DFT results

At the optB88-vdW//rev-vdW-DF2 level, the reaction MoO2(acac)2* → MoO(acac)2* + O* on Mo(321) (acac: acetylacetonate) (remark: this method puts whole depositions too far uphill) shows a reaction energy for separately adsorbed reactants and products of -1.69 eV.